Relaxed structures from a DFT study of these cases:
- 3-hexyne adsorbed on bare cubic TaN(100), distorted
- the reaction hexyne → C6H9* + H* (by C-H scission, on the surface's metal atoms; hexyne = 3-hexyne) on bare cubic TaN(100), distorted
- the reaction hexyne → C6H10* (in which its C bonds to the surface's N; hexyne = 3-hexyne) on bare cubic TaN(100), distorted
- the reaction hexyne → C6H9* + H* (by C-H scission, with the H going to the surface's N; hexyne = 3-hexyne) on bare cubic TaN(100), distorted

They can include metastable forms and reference structures, such as a clean host or a free molecule. Learned potentials proposed many of the starting structures, and made any amorphous part.

A slab (C6H10N48Ta48), relaxed in r2SCAN+rVV10 with the first 32 atoms held:
112
Lattice="12.4087 0 0 0 12.4087 0 0 0 27.5" pbc="T T F"
N 0 0 6
N 3.102 0 6
N 6.204 0 6
N 9.306 0 6
Ta 1.551 1.551 6
Ta 4.653 1.551 6
Ta 7.755 1.551 6
Ta 10.858 1.551 6
N 0 3.102 6
N 3.102 3.102 6
N 6.204 3.102 6
N 9.306 3.102 6
Ta 1.551 4.653 6
Ta 4.653 4.653 6
Ta 7.755 4.653 6
Ta 10.858 4.653 6
N 0 6.204 6
N 3.102 6.204 6
N 6.204 6.204 6
N 9.306 6.204 6
Ta 1.551 7.755 6
Ta 4.653 7.755 6
Ta 7.755 7.755 6
Ta 10.858 7.755 6
N 0 9.306 6
N 3.102 9.306 6
N 6.204 9.306 6
N 9.306 9.306 6
Ta 1.551 10.858 6
Ta 4.653 10.858 6
Ta 7.755 10.858 6
Ta 10.858 10.858 6
Ta 0.157 0.029 8.124
N 4.656 1.36 8.138
N 10.798 1.377 8.116
N 1.646 1.709 8.093
N 7.816 1.732 8.104
Ta 3.296 3.108 8.147
Ta 9.507 3.129 8.127
N 1.597 4.482 8.121
N 7.781 4.495 8.093
N 4.643 4.861 8.128
Ta 2.918 6.207 8.135
N 4.576 7.625 8.148
N 10.836 7.571 8.096
N 7.834 7.94 8.129
N 1.559 7.951 8.095
Ta 3.203 9.395 8.109
N 7.786 10.671 8.102
N 4.693 11.035 8.124
N 10.868 11.075 8.063
Ta 2.953 12.361 8.139
Ta 6.116 3.103 8.208
Ta 12.339 3.11 8.204
N 10.858 4.85 8.16
Ta 0.125 6.204 8.232
Ta 6.332 6.241 8.176
Ta 9.119 6.202 8.155
Ta 6.127 9.292 8.215
Ta 9.485 9.329 8.227
Ta 12.266 9.342 8.206
N 1.504 10.744 8.225
Ta 6.371 12.405 8.2
Ta 9.108 12.396 8.17
Ta 7.641 1.634 10.22
Ta 1.42 1.654 10.194
Ta 4.79 1.673 10.235
Ta 10.975 1.687 10.214
Ta 1.442 4.584 10.244
Ta 4.759 4.563 10.23
Ta 7.642 4.595 10.211
Ta 1.47 7.64 10.189
Ta 10.902 7.767 10.188
Ta 4.819 7.867 10.245
Ta 7.67 7.865 10.24
Ta 4.788 10.738 10.223
Ta 7.668 10.781 10.23
Ta 10.87 10.773 10.189
N 9.298 0.026 10.335
N 12.392 0.002 10.34
Ta 10.997 4.573 10.266
N 9.293 6.203 10.343
N 3.138 9.265 10.321
N 3.059 12.392 10.284
N 3.12 3.101 10.433
N 9.329 3.121 10.409
N 3.085 6.185 10.351
N 6.181 0.004 10.535
N 6.188 6.218 10.54
N 0.069 9.313 10.479
N 9.32 9.283 10.546
N 12.37 6.19 10.663
Ta 1.61 10.855 10.844
N 6.223 3.122 10.894
N 0.01 3.094 10.968
N 6.23 9.316 10.963
H 10.673 11.519 12.449
C 2.256 10.592 12.788
C 1.044 11.131 12.804
H 4.884 11.389 12.989
H 11.054 9.9 13.127
C 11.023 10.97 13.342
H 3.737 9.188 13.368
C 3.283 10.113 13.747
C 12.392 11.493 13.779
H 12.346 0.176 13.869
C 4.386 11.157 13.939
H 10.249 11.142 14.094
H 3.977 12.093 14.324
H 5.152 10.796 14.628
H 2.832 9.879 14.719
H 0.22 11.108 14.779

A slab (C6H10N48Ta48), relaxed in r2SCAN+rVV10 with the first 32 atoms held:
112
Lattice="12.4087 0 0 0 12.4087 0 0 0 27.5" pbc="T T F"
N 0 0 6
N 3.102 0 6
N 6.204 0 6
N 9.306 0 6
Ta 1.551 1.551 6
Ta 4.653 1.551 6
Ta 7.755 1.551 6
Ta 10.858 1.551 6
N 0 3.102 6
N 3.102 3.102 6
N 6.204 3.102 6
N 9.306 3.102 6
Ta 1.551 4.653 6
Ta 4.653 4.653 6
Ta 7.755 4.653 6
Ta 10.858 4.653 6
N 0 6.204 6
N 3.102 6.204 6
N 6.204 6.204 6
N 9.306 6.204 6
Ta 1.551 7.755 6
Ta 4.653 7.755 6
Ta 7.755 7.755 6
Ta 10.858 7.755 6
N 0 9.306 6
N 3.102 9.306 6
N 6.204 9.306 6
N 9.306 9.306 6
Ta 1.551 10.858 6
Ta 4.653 10.858 6
Ta 7.755 10.858 6
Ta 10.858 10.858 6
Ta 9.223 0.076 8.13
N 4.643 1.37 8.095
N 7.726 1.736 8.111
N 1.511 1.766 8.063
Ta 9.457 3.064 8.125
N 1.577 4.444 8.083
N 7.771 4.5 8.133
N 4.595 4.82 8.113
N 10.793 4.842 8.081
Ta 9.135 6.251 8.12
N 4.606 7.581 8.1
N 1.613 7.927 8.115
N 7.74 7.956 8.147
Ta 9.469 9.275 8.112
N 1.623 10.677 8.104
N 7.821 10.717 8.133
N 10.845 11.011 8.126
N 4.604 11.07 8.119
Ta 0.162 0.002 8.184
Ta 2.913 0.035 8.192
Ta 6.305 0.001 8.23
N 10.906 1.409 8.215
Ta 3.288 3.081 8.163
Ta 6.048 3.115 8.197
Ta 12.215 3.11 8.16
Ta 0.128 6.19 8.23
Ta 2.898 6.185 8.167
Ta 6.286 6.212 8.22
N 10.867 7.568 8.16
Ta 3.327 9.32 8.156
Ta 6.07 9.33 8.177
Ta 12.335 9.286 8.221
Ta 1.532 1.44 10.178
Ta 4.768 1.506 10.219
Ta 7.669 1.466 10.217
Ta 10.92 4.559 10.175
Ta 1.495 4.72 10.178
Ta 4.77 4.753 10.228
Ta 7.608 4.786 10.238
Ta 4.757 7.679 10.225
Ta 7.62 7.66 10.244
Ta 1.426 7.803 10.24
Ta 1.452 10.704 10.213
Ta 11.01 10.73 10.233
Ta 4.774 10.965 10.231
Ta 7.637 10.97 10.231
N 9.233 3.144 10.261
Ta 10.977 7.85 10.26
N 9.319 9.313 10.348
N 9.323 0.012 10.367
N 0.059 3.048 10.408
N 3.13 3.115 10.358
N 3.062 6.226 10.436
N 9.286 6.221 10.362
N 3.147 9.292 10.368
N 0.001 12.369 10.421
N 3.098 12.362 10.447
N 6.222 3.121 10.542
N 6.232 9.327 10.542
N 12.353 6.19 10.613
N 6.201 0.027 10.89
Ta 10.846 1.617 10.85
N 6.183 6.228 10.945
N 0.021 9.288 10.952
H 1.716 0.821 12.555
H 10.214 4.965 12.679
C 11.375 1.311 12.812
C 10.387 2.2 12.769
H 8.615 3.207 13.395
C 1.343 1.234 13.507
H 1.383 2.324 13.454
C 9.667 3.114 13.692
C 10.308 4.503 13.673
H 12.325 12.05 13.724
C 12.333 0.735 13.791
H 11.37 4.455 13.919
H 2.055 0.896 14.263
H 9.816 5.184 14.372
H 9.679 2.725 14.718
H 12.058 0.996 14.821

A slab (C6H10N48Ta48), relaxed in r2SCAN+rVV10 with the first 32 atoms held:
112
Lattice="12.4087 0 0 0 12.4087 0 0 0 27.5" pbc="T T F"
N 0 0 6
N 3.102 0 6
N 6.204 0 6
N 9.306 0 6
Ta 1.551 1.551 6
Ta 4.653 1.551 6
Ta 7.755 1.551 6
Ta 10.858 1.551 6
N 0 3.102 6
N 3.102 3.102 6
N 6.204 3.102 6
N 9.306 3.102 6
Ta 1.551 4.653 6
Ta 4.653 4.653 6
Ta 7.755 4.653 6
Ta 10.858 4.653 6
N 0 6.204 6
N 3.102 6.204 6
N 6.204 6.204 6
N 9.306 6.204 6
Ta 1.551 7.755 6
Ta 4.653 7.755 6
Ta 7.755 7.755 6
Ta 10.858 7.755 6
N 0 9.306 6
N 3.102 9.306 6
N 6.204 9.306 6
N 9.306 9.306 6
Ta 1.551 10.858 6
Ta 4.653 10.858 6
Ta 7.755 10.858 6
Ta 10.858 10.858 6
Ta 9.17 0.017 8.114
N 4.624 1.346 8.105
N 10.873 1.362 8.145
N 1.585 1.709 8.098
Ta 3.314 3.065 8.144
Ta 9.456 3.066 8.11
N 1.611 4.445 8.1
N 7.778 4.502 8.15
N 4.592 4.82 8.117
N 10.839 4.806 8.137
Ta 9.166 6.238 8.12
N 4.591 7.582 8.123
N 10.885 7.561 8.133
N 1.595 7.936 8.109
N 7.715 7.901 8.08
Ta 9.429 9.248 8.124
N 1.582 10.659 8.096
N 7.783 10.687 8.137
N 10.825 10.995 8.145
N 4.625 11.056 8.1
Ta 6.307 0.003 8.24
N 7.757 1.729 8.154
Ta 6.055 3.104 8.205
Ta 12.324 3.091 8.233
Ta 0.155 6.184 8.195
Ta 2.886 6.196 8.163
Ta 3.308 9.334 8.153
Ta 6.055 9.295 8.199
Ta 12.318 9.293 8.235
Ta 0.148 12.384 8.206
Ta 2.898 12.387 8.163
Ta 6.288 6.222 8.264
Ta 7.631 1.44 10.247
Ta 4.764 1.485 10.219
Ta 1.429 1.61 10.217
Ta 10.98 1.659 10.239
Ta 10.978 4.536 10.235
Ta 1.429 4.573 10.219
Ta 4.763 4.731 10.249
Ta 7.63 4.776 10.25
Ta 4.787 7.642 10.237
Ta 1.435 7.823 10.226
Ta 10.976 7.85 10.234
Ta 10.978 10.736 10.241
Ta 1.435 10.788 10.216
Ta 4.756 10.912 10.214
Ta 7.629 10.971 10.235
N 3.133 3.108 10.345
N 9.316 3.101 10.341
N 9.34 6.179 10.314
N 3.143 9.281 10.346
N 9.303 9.301 10.346
N 3.067 -0.001 10.379
N 3.065 6.198 10.373
Ta 7.677 7.661 10.416
N 9.298 12.404 10.353
N 6.224 9.311 10.523
N 6.244 3.097 10.56
N 12.38 6.194 10.553
N 12.371 12.397 10.557
N 0.028 3.094 10.904
N 0.032 9.305 10.897
N 6.165 12.403 10.876
N 6.154 6.133 11.206
H 4.696 4.179 12.572
C 6.619 6.335 12.582
C 7.601 7.264 12.593
H 10.215 8.222 12.802
H 3.926 5.732 13.027
C 4.625 4.959 13.354
H 10.146 6.539 13.361
C 9.873 7.566 13.614
C 5.998 5.523 13.696
C 8.36 7.707 13.8
H 6.664 4.694 13.965
H 8.137 8.764 13.997
H 4.183 4.441 14.206
H 10.422 7.861 14.511
H 5.922 6.15 14.589
H 8.057 7.153 14.698

A slab (C6H10N48Ta48), relaxed in r2SCAN+rVV10 with the first 32 atoms held:
112
Lattice="12.4087 0 0 0 12.4087 0 0 0 27.5" pbc="T T F"
N 0 0 6
N 3.102 0 6
N 6.204 0 6
N 9.306 0 6
Ta 1.551 1.551 6
Ta 4.653 1.551 6
Ta 7.755 1.551 6
Ta 10.858 1.551 6
N 0 3.102 6
N 3.102 3.102 6
N 6.204 3.102 6
N 9.306 3.102 6
Ta 1.551 4.653 6
Ta 4.653 4.653 6
Ta 7.755 4.653 6
Ta 10.858 4.653 6
N 0 6.204 6
N 3.102 6.204 6
N 6.204 6.204 6
N 9.306 6.204 6
Ta 1.551 7.755 6
Ta 4.653 7.755 6
Ta 7.755 7.755 6
Ta 10.858 7.755 6
N 0 9.306 6
N 3.102 9.306 6
N 6.204 9.306 6
N 9.306 9.306 6
Ta 1.551 10.858 6
Ta 4.653 10.858 6
Ta 7.755 10.858 6
Ta 10.858 10.858 6
N 10.847 1.342 8.128
N 1.581 1.705 8.094
N 7.803 1.724 8.122
Ta 3.303 3.076 8.13
Ta 9.503 3.096 8.145
N 1.615 4.472 8.104
N 7.851 4.497 8.093
N 4.595 4.828 8.114
N 10.861 4.842 8.142
Ta 6.362 6.177 8.122
Ta 9.159 6.253 8.144
N 4.661 7.538 8.065
N 10.898 7.577 8.127
N 1.584 7.941 8.103
Ta 9.405 9.215 8.107
N 1.629 10.673 8.128
N 7.761 10.659 8.089
N 4.637 11.044 8.095
N 10.781 10.986 8.144
Ta 9.121 12.404 8.14
Ta 2.917 -0.001 8.157
Ta 6.333 0.001 8.231
N 4.656 1.353 8.159
Ta 6.134 3.096 8.203
Ta 12.325 3.1 8.209
Ta 0.166 6.207 8.198
Ta 2.904 6.217 8.169
N 7.708 7.869 8.226
Ta 3.281 9.288 8.224
Ta 6.06 9.27 8.204
Ta 12.333 9.318 8.216
Ta 0.13 12.372 8.172
Ta 1.435 1.621 10.214
Ta 7.647 1.619 10.243
Ta 10.966 1.646 10.231
Ta 4.765 4.514 10.214
Ta 10.998 4.534 10.238
Ta 1.436 4.569 10.22
Ta 7.624 4.558 10.194
Ta 1.465 7.831 10.231
Ta 4.666 7.832 10.185
Ta 10.992 7.88 10.229
Ta 1.472 10.744 10.239
Ta 11.033 10.747 10.24
Ta 4.701 10.837 10.189
Ta 7.685 10.966 10.185
N 3.092 0 10.339
N 9.293 0.022 10.35
Ta 4.792 1.624 10.264
N 3.092 6.179 10.336
N 6.173 6.196 10.334
N 9.261 6.233 10.288
N 9.354 9.352 10.312
N 3.123 3.08 10.415
N 9.325 3.107 10.43
N 12.384 6.201 10.538
N 6.266 9.294 10.486
N 12.399 12.399 10.535
N 3.122 9.324 10.554
N 6.167 0.009 10.656
Ta 7.792 7.756 10.849
N 0.016 3.086 10.91
N 6.215 3.11 10.959
N 0.026 9.295 10.965
H 4.491 7.122 12.577
C 7.271 7.354 12.801
C 8.322 8.163 12.802
H 8.887 10.871 12.8
H 10.191 8.888 13.528
H 6.209 5.692 13.596
C 4.91 7.406 13.557
H 4.957 8.495 13.61
C 6.29 6.774 13.754
C 9.125 8.943 13.781
C 8.698 10.415 13.779
H 7.632 10.514 13.995
H 4.19 7.051 14.298
H 9.256 10.992 14.519
H 6.612 6.923 14.793
H 9.013 8.533 14.792

A slab (C6H10N48Ta48), relaxed in r2SCAN+rVV10 with the first 32 atoms held:
112
Lattice="12.4087 0 0 0 12.4087 0 0 0 27.5" pbc="T T F"
N 0 0 6
N 3.102 0 6
N 6.204 0 6
N 9.306 0 6
Ta 1.551 1.551 6
Ta 4.653 1.551 6
Ta 7.755 1.551 6
Ta 10.858 1.551 6
N 0 3.102 6
N 3.102 3.102 6
N 6.204 3.102 6
N 9.306 3.102 6
Ta 1.551 4.653 6
Ta 4.653 4.653 6
Ta 7.755 4.653 6
Ta 10.858 4.653 6
N 0 6.204 6
N 3.102 6.204 6
N 6.204 6.204 6
N 9.306 6.204 6
Ta 1.551 7.755 6
Ta 4.653 7.755 6
Ta 7.755 7.755 6
Ta 10.858 7.755 6
N 0 9.306 6
N 3.102 9.306 6
N 6.204 9.306 6
N 9.306 9.306 6
Ta 1.551 10.858 6
Ta 4.653 10.858 6
Ta 7.755 10.858 6
Ta 10.858 10.858 6
N 4.636 1.329 8.109
N 10.833 1.387 8.149
N 1.585 1.717 8.102
Ta 3.304 3.051 8.126
Ta 9.441 3.134 8.127
N 1.605 4.454 8.107
N 7.734 4.502 8.117
N 4.612 4.811 8.094
N 10.883 4.826 8.114
Ta 2.891 6.199 8.149
Ta 9.149 6.19 8.128
N 4.593 7.587 8.11
N 10.871 7.577 8.112
N 1.615 7.948 8.106
N 7.746 7.892 8.103
Ta 3.31 9.349 8.144
Ta 9.442 9.279 8.124
N 1.587 10.684 8.103
N 10.837 11.017 8.148
N 4.642 11.071 8.111
Ta 9.156 12.402 8.116
Ta 6.33 0.001 8.246
N 7.787 1.731 8.154
Ta 6.07 3.099 8.221
Ta 12.324 3.097 8.227
Ta 0.16 6.204 8.187
Ta 6.067 9.294 8.219
Ta 12.325 9.308 8.223
N 7.777 10.669 8.155
Ta 0.14 12.406 8.2
Ta 2.907 12.405 8.164
Ta 6.312 6.21 8.297
Ta 7.634 1.472 10.246
Ta 1.427 1.622 10.22
Ta 4.745 1.563 10.209
Ta 10.985 1.662 10.243
Ta 10.985 4.544 10.218
Ta 1.436 4.565 10.223
Ta 4.704 4.699 10.198
N 9.45 6.201 10.239
Ta 4.758 7.69 10.231
Ta 1.444 7.835 10.219
Ta 10.994 7.848 10.216
Ta 10.985 10.734 10.244
Ta 1.428 10.776 10.219
Ta 4.742 10.859 10.21
Ta 7.633 10.979 10.245
N 9.297 0.001 10.349
N 3.131 3.11 10.382
N 9.331 3.114 10.351
N 3.055 6.204 10.358
N 3.144 9.285 10.377
N 9.322 9.277 10.358
N 3.073 12.405 10.352
Ta 7.644 4.909 10.454
N 0.002 6.198 10.541
Ta 7.687 7.633 10.474
N 12.377 12.398 10.548
N 6.254 3.147 10.575
N 6.253 9.293 10.581
N 6.123 0.01 10.76
N 0.021 3.094 10.922
N 0.022 9.302 10.918
N 5.948 6.124 11.233
C 7.852 6.583 12.394
C 6.66 5.878 12.451
H 10.116 4.871 12.79
H 5.575 4.205 13.218
H 9.688 7.268 13.244
H 4.073 6.214 13.362
C 8.902 6.538 13.471
C 5.968 5.168 13.575
C 9.557 5.173 13.686
H 8.822 4.389 13.875
C 4.819 6.013 14.136
H 6.688 4.941 14.365
H 8.455 6.873 14.417
H 10.265 5.195 14.517
H 5.188 6.972 14.505
H 4.318 5.497 14.957

A slab (C6H10N48Ta48), relaxed in r2SCAN+rVV10 with the first 32 atoms held:
112
Lattice="12.4087 0 0 0 12.4087 0 0 0 27.5" pbc="T T F"
N 0 0 6
N 3.102 0 6
N 6.204 0 6
N 9.306 0 6
Ta 1.551 1.551 6
Ta 4.653 1.551 6
Ta 7.755 1.551 6
Ta 10.858 1.551 6
N 0 3.102 6
N 3.102 3.102 6
N 6.204 3.102 6
N 9.306 3.102 6
Ta 1.551 4.653 6
Ta 4.653 4.653 6
Ta 7.755 4.653 6
Ta 10.858 4.653 6
N 0 6.204 6
N 3.102 6.204 6
N 6.204 6.204 6
N 9.306 6.204 6
Ta 1.551 7.755 6
Ta 4.653 7.755 6
Ta 7.755 7.755 6
Ta 10.858 7.755 6
N 0 9.306 6
N 3.102 9.306 6
N 6.204 9.306 6
N 9.306 9.306 6
Ta 1.551 10.858 6
Ta 4.653 10.858 6
Ta 7.755 10.858 6
Ta 10.858 10.858 6
N 4.607 4.831 8.047
N 4.623 1.358 8.1
N 10.859 1.368 8.144
N 1.606 1.731 8.103
N 7.775 1.711 8.145
Ta 9.462 3.084 8.105
N 1.607 4.458 8.101
N 10.845 4.822 8.143
Ta 9.166 6.215 8.117
N 4.591 7.587 8.106
N 10.858 7.578 8.149
N 1.603 7.945 8.113
Ta 9.45 9.3 8.109
N 1.581 10.671 8.097
N 7.77 10.678 8.146
N 10.863 11.019 8.141
N 4.623 11.057 8.104
Ta 9.174 12.394 8.116
Ta 0.162 -0.001 8.2
Ta 3.332 3.096 8.176
Ta 6.054 3.11 8.202
Ta 12.329 3.098 8.225
N 7.771 4.49 8.155
Ta 0.153 6.201 8.194
Ta 2.892 6.2 8.165
Ta 6.253 6.183 8.244
N 7.753 7.921 8.161
Ta 3.306 9.342 8.154
Ta 6.059 9.31 8.199
Ta 12.32 9.298 8.241
Ta 2.899 12.4 8.165
Ta 6.303 12.402 8.241
Ta 7.644 1.428 10.238
Ta 4.775 1.478 10.222
Ta 1.429 1.626 10.224
Ta 10.986 1.662 10.238
Ta 10.985 4.532 10.241
Ta 1.425 4.57 10.221
Ta 7.616 4.77 10.246
Ta 4.785 7.671 10.226
Ta 1.446 7.825 10.226
Ta 10.99 7.862 10.245
Ta 10.984 10.742 10.237
Ta 1.444 10.79 10.217
Ta 4.772 10.915 10.227
Ta 7.637 10.963 10.243
N 9.322 3.106 10.334
N 9.302 6.2 10.343
Ta 7.647 7.662 10.256
N 9.312 9.294 10.347
N 3.074 0.001 10.375
N 3.121 3.096 10.355
Ta 4.737 4.714 10.383
N 3.064 6.211 10.355
N 3.147 9.289 10.356
N 9.312 12.402 10.355
N 6.277 3.077 10.507
N 12.377 6.203 10.548
N 12.379 12.403 10.55
N 6.238 9.311 10.572
N 0.025 3.097 10.927
N 0.035 9.307 10.894
N 6.184 12.403 10.895
N 6.239 6.257 11.191
C 4.98 4.894 12.565
C 5.87 5.912 12.572
H 7.942 7.949 12.66
H 3.993 2.314 12.815
H 8.543 6.364 13.2
C 7.879 7.191 13.463
H 5.582 2.406 13.596
C 4.534 2.699 13.689
C 6.444 6.734 13.695
C 4.393 4.223 13.76
H 3.323 4.467 13.819
H 5.816 7.62 13.859
H 8.283 7.695 14.343
H 4.115 2.212 14.572
H 6.387 6.149 14.617
H 4.838 4.584 14.696

A slab (C6H10N48Ta48), relaxed in r2SCAN+rVV10 with the first 32 atoms held:
112
Lattice="12.4087 0 0 0 12.4087 0 0 0 27.5" pbc="T T F"
N 0 0 6
N 3.102 0 6
N 6.204 0 6
N 9.306 0 6
Ta 1.551 1.551 6
Ta 4.653 1.551 6
Ta 7.755 1.551 6
Ta 10.858 1.551 6
N 0 3.102 6
N 3.102 3.102 6
N 6.204 3.102 6
N 9.306 3.102 6
Ta 1.551 4.653 6
Ta 4.653 4.653 6
Ta 7.755 4.653 6
Ta 10.858 4.653 6
N 0 6.204 6
N 3.102 6.204 6
N 6.204 6.204 6
N 9.306 6.204 6
Ta 1.551 7.755 6
Ta 4.653 7.755 6
Ta 7.755 7.755 6
Ta 10.858 7.755 6
N 0 9.306 6
N 3.102 9.306 6
N 6.204 9.306 6
N 9.306 9.306 6
Ta 1.551 10.858 6
Ta 4.653 10.858 6
Ta 7.755 10.858 6
Ta 10.858 10.858 6
N 1.567 7.944 8.049
N 4.602 1.366 8.117
N 10.849 1.355 8.106
N 7.804 1.704 8.137
N 1.564 1.751 8.099
Ta 9.482 3.097 8.119
N 1.56 4.467 8.134
N 7.793 4.483 8.139
N 4.606 4.824 8.102
N 10.842 4.845 8.136
Ta 9.153 6.245 8.137
N 4.607 7.579 8.1
N 10.855 7.585 8.065
N 7.73 7.943 8.133
Ta 9.476 9.302 8.145
Ta 12.24 9.282 8.146
N 1.554 10.658 8.066
N 7.736 10.677 8.115
N 4.609 11.049 8.109
Ta 9.177 12.354 8.114
Ta 2.91 0 8.196
Ta 6.29 0.005 8.224
Ta 3.298 3.099 8.153
Ta 6.075 3.092 8.171
Ta 12.275 3.103 8.236
Ta 2.889 6.216 8.166
Ta 6.292 6.205 8.209
Ta 3.291 9.306 8.161
Ta 6.042 9.317 8.193
N 10.866 10.981 8.211
Ta 0.136 12.384 8.2
Ta 0.135 6.246 8.287
Ta 1.499 1.535 10.193
Ta 4.727 1.468 10.224
Ta 7.597 1.45 10.229
Ta 10.936 1.641 10.205
Ta 10.948 4.592 10.219
Ta 1.446 4.679 10.231
Ta 4.767 4.736 10.216
Ta 7.625 4.763 10.238
Ta 7.602 7.645 10.236
Ta 4.757 7.679 10.219
Ta 1.526 10.931 10.173
Ta 4.728 10.925 10.225
Ta 7.631 10.96 10.215
N 9.26 0.041 10.335
N 9.303 3.116 10.348
N 3.118 9.305 10.339
N 9.283 9.35 10.296
N 3.127 3.105 10.351
N 3.108 6.168 10.415
N 9.277 6.188 10.375
Ta 1.511 7.69 10.361
Ta 10.894 7.766 10.399
N 0.011 9.34 10.359
N 3.077 0.017 10.524
N 6.217 3.098 10.538
N 6.212 9.311 10.547
N 12.375 12.401 10.494
N 12.345 6.173 10.589
N 0.062 3.098 10.685
Ta 10.827 10.901 10.832
N 6.176 6.2 10.93
N 6.169 12.4 10.886
H 1.565 7.645 12.149
H 10.087 1.773 12.504
C 10.676 7.745 12.612
C 10.988 10.178 12.734
H 9.59 7.753 12.796
C 10.569 11.429 12.814
H 11.042 6.787 13.004
H 11.708 1.483 13.211
C 10.634 1.451 13.407
H 12.4 8.78 13.373
C 11.31 8.903 13.4
C 10.185 0.05 13.817
H 9.094 0.039 13.927
H 10.406 2.203 14.165
H 11.012 8.9 14.458
H 10.596 12.21 14.802

A slab (C6H10N48Ta48), relaxed in r2SCAN+rVV10 with the first 32 atoms held:
112
Lattice="12.4087 0 0 0 12.4087 0 0 0 27.5" pbc="T T F"
N 0 0 6
N 3.102 0 6
N 6.204 0 6
N 9.306 0 6
Ta 1.551 1.551 6
Ta 4.653 1.551 6
Ta 7.755 1.551 6
Ta 10.858 1.551 6
N 0 3.102 6
N 3.102 3.102 6
N 6.204 3.102 6
N 9.306 3.102 6
Ta 1.551 4.653 6
Ta 4.653 4.653 6
Ta 7.755 4.653 6
Ta 10.858 4.653 6
N 0 6.204 6
N 3.102 6.204 6
N 6.204 6.204 6
N 9.306 6.204 6
Ta 1.551 7.755 6
Ta 4.653 7.755 6
Ta 7.755 7.755 6
Ta 10.858 7.755 6
N 0 9.306 6
N 3.102 9.306 6
N 6.204 9.306 6
N 9.306 9.306 6
Ta 1.551 10.858 6
Ta 4.653 10.858 6
Ta 7.755 10.858 6
Ta 10.858 10.858 6
N 4.596 1.345 8.12
N 10.842 1.391 8.115
N 1.612 1.736 8.093
N 7.82 1.702 8.136
Ta 9.476 3.128 8.119
N 1.598 4.477 8.122
N 7.747 4.456 8.144
N 4.616 4.825 8.101
Ta 9.13 6.173 8.123
N 4.595 7.592 8.111
N 10.801 7.568 8.08
N 7.77 7.923 8.146
N 1.586 7.957 8.086
Ta 9.465 9.338 8.132
Ta 12.222 9.304 8.142
N 1.52 10.65 8.07
N 7.735 10.675 8.114
N 4.636 11.046 8.1
Ta 9.209 12.344 8.119
Ta 6.3 0.006 8.22
Ta 3.32 3.093 8.157
Ta 6.07 3.08 8.176
Ta 12.325 3.115 8.22
N 10.86 4.844 8.158
Ta 0.128 6.215 8.231
Ta 2.906 6.212 8.167
Ta 6.291 6.204 8.22
Ta 3.29 9.331 8.157
Ta 6.05 9.303 8.197
N 10.888 10.997 8.217
Ta 0.14 12.401 8.201
Ta 2.908 12.383 8.189
Ta 4.743 1.45 10.229
Ta 7.608 1.457 10.228
Ta 1.439 1.629 10.206
Ta 10.972 1.655 10.223
Ta 1.425 4.589 10.244
Ta 4.759 4.743 10.226
Ta 7.626 4.757 10.243
Ta 7.607 7.628 10.247
Ta 1.507 7.652 10.18
Ta 4.768 7.669 10.223
Ta 10.948 7.824 10.17
Ta 1.525 10.939 10.178
Ta 4.752 10.907 10.219
Ta 7.656 10.98 10.217
N 9.277 0.042 10.312
Ta 10.973 4.562 10.256
N 9.303 9.335 10.295
N 3.126 3.102 10.357
N 9.309 3.109 10.35
N 3.072 6.17 10.446
N 9.288 6.201 10.373
N 0.081 9.324 10.362
N 3.132 9.292 10.357
N 3.075 0.029 10.478
N 6.212 3.099 10.543
N 6.23 9.3 10.536
N 12.356 12.381 10.487
N 12.364 6.202 10.636
N 0.016 3.095 10.905
N 6.187 6.194 10.946
Ta 10.829 10.8 10.891
N 6.176 12.393 10.894
H 10.86 7.411 12.822
C 11.173 10.148 12.799
H 8.178 0.682 12.924
C 10.342 11.191 12.862
H 9.732 1.517 13.091
H 0.399 8.902 13.346
C 9.026 0.851 13.597
C 11.807 9.167 13.714
C 10.965 7.893 13.806
C 9.685 11.937 13.973
H 9.957 8.109 14.165
H 8.937 11.278 14.431
H 8.646 1.371 14.478
H 11.426 7.156 14.466
H 11.933 9.588 14.719
H 10.433 12.113 14.758
